Computed values

r2SCAN+D3(BJ) predicts that LaAt3 (#63) has a hole effective mass mh* harmonically averaged over directions of 0.459 m₀.
DFT-PBEsol gives Ca5MgTe5S (Cm) a hole effective mass mh* harmonically averaged over directions of 0.368 m₀ and an energy relative to the composition-weighted average of Ca5MgS6 and Ca5MgTe6 in their C2/m forms of 30.25 meV/atom.
TASK predicts that Al3Cu3SiSe8 (#81) has a hole effective mass mh* harmonically averaged over directions of 0.935 m₀.
DFT-r2SCAN predicts that BaAg2SnS2Se2 (C2) has a hole effective mass mh* harmonically averaged over directions of 0.420 m₀.